Calculated properties

| Crystal | Symmetry | System | Method | Peak kinetic energy of any non-PKA atom (6.91 eV recoil) [eV] | Peak kinetic energy of any non-PKA atom (8.29 eV recoil) [eV] | Peak kinetic energy of any non-PKA atom (9.95 eV recoil) [eV] | Peak kinetic energy of any non-PKA atom (11.9 eV recoil) [eV] | Peak kinetic energy of any non-PKA atom (13.1 eV recoil) [eV] | Peak kinetic energy of any non-PKA atom (14.3 eV recoil) [eV] |
|---|---|---|---|---|---|---|---|---|---|
| aluminum antimonide (AlSb) | F-43m | lattice Sb atom given an initial recoil energy, coordination 4 Al, 144-atom box, 0 K, recoil angle ≈3° to [111] and 68° to a PKA-to-neighbor bond vector, impact parameter b = 2.3 Å for Al 4.6 Å ahead | r²SCAN molecular dynamics | 1.4 | 1.5 | 2.1 | 1.3 | 0.6 | 0.8 |